DFT results

hexagonal LaMgZn (P-6m2, #187); r²SCAN; C_abs/V of a small sphere in water (400–700 nm) 23 μm²/μm³; C_abs/V of a small sphere in water (700–1350 nm) 4.7 μm²/μm³
triclinic Hg2ZnF8 (P-1, #2); r²SCAN+rVV10 shifted to the HSE06 gap; theoretical absorption onset energy minus bandgap 0.22 eV; direct absorption onset at α = 10 μm⁻¹ 1.92 eV; maximum theoretical PV efficiency for a 0.5-micrometer-thick absorber (direct absorption only) 22.9 %
TlHgZrF7 (Cmcm); HSE06; theoretical bandgap energy 5.41 eV
orthorhombic BaAgP3O9 (P212121, #19); r²SCAN; number of 4d electrons per silver atom in filled states 10; centroid of the occupied Ag 4d PDOS (E_VBM = 0) -0.94 eV; number of 5p electrons per barium atom in filled states 6.0; centroid of the occupied Ba 5p PDOS (E_VBM = 0) -11.18 eV; number of 3p electrons per phosphorus atom in filled states 1.2; centroid of the occupied P 3p PDOS (E_VBM = 0) -6.99 eV
tetragonal CaMgAgSn2 (I-4m2, #119); r²SCAN; calcium electric field gradient (Vzz) 0.73 ×10²¹ V/m²; Ca-site field-gradient asymmetry parameter 0.00; magnitude of CQ(Ca) 0.719 MHz; max. NQR freq. (Ca) 0.154 MHz; magnesium electric field gradient (Vzz) -0.75 ×10²¹ V/m²; Mg-site field-gradient asymmetry parameter 0.00
EuZn2Sn2 (P4/nmm); r²SCAN; density of states at the Fermi level 0.20 per eV per atom
IrPtGa4 (I41/amd); r²SCAN; D(EF) with spin-orbit interaction 0.45 per eV per atom
Zr4Ti2In3N3 (C2/c); r²SCAN; mean atoms-in-molecules (AIM) basin volume for Zr 14.6 Å³; mean atoms-in-molecules (AIM) basin volume for Ti 11.1 Å³; mean atoms-in-molecules (AIM) basin volume for In 26.4 Å³; mean atoms-in-molecules (AIM) basin volume for N 12.4 Å³